According to DD-PBE0 on HSE06 geometries, a nearest-neighbor Hf_{Zr}–N_{O} pair in monoclinic ZrO2 [P21/c] (charge +2, spin 1/2, on the O site with 3 Zr at a mean 2.09 Å, about C1 symmetry, nucleus: Zr with 7 O at 2.07 to 2.31 Å, 3.15 Å from the atom with the most spin) (remark: the isotropic part lacks core polarization) has an axial ⁹¹Zr hyperfine coupling b (A∥ = a + 2b) of -1.92 MHz.